Simulation summary

According to GGA-PBEsol, tetragonal KLaSn₂O₆ (P4/mmm) (-2% uniaxial strain parallel to [001]) has an energy relative to the unstrained cell of 4.626 meV/atom and a uniaxial stress, positive in tension of -5.640 GPa. At the DFT-LDA level, tetragonal ZrPbS (P4/nmm) (remark: doubtful) shows a density of states at the Fermi level of 0.383 states/eV per atom.